Computed values

Ga9Ir2Ba (No. 191) by DFT-r2SCAN => density of states at the Fermi energy including spin-orbit interaction 0.14 per eV per atom
EuOsGeSi (P21/m) by DFT-r2SCAN => density of states at the Fermi energy including spin-orbit interaction 0.90 per eV per atom
HfScSr2O6 (No. 12) by DFT-r2SCAN => density of states at the Fermi energy including spin-orbit interaction 0.65 per eV per atom
MnAu8Al2 (P-1) by DFT-r2SCAN => density of states at the Fermi energy including spin-orbit interaction 0.26 per eV per atom
Y2ScPt9 (P4/mmm) by DFT-r2SCAN => density of states at the Fermi energy including spin-orbit interaction 0.76 per eV per atom, cohesive energy per atom with spin-orbit coupling (SOC) 5.91 eV/atom
PtCo3 (No. 139) by DFT-r2SCAN => density of states at the Fermi energy including spin-orbit interaction 0.86 per eV per atom, cohesive energy per atom with spin-orbit coupling (SOC) 4.83 eV/atom
InGaBi (P21/m) by r2SCAN+rVV10 => density of states at the Fermi energy including spin-orbit interaction 0.43 per eV per atom
Np2PaNa3S6 (No. 12) by DFT-r2SCAN => density of states at the Fermi energy including spin-orbit interaction 0.47 per eV per atom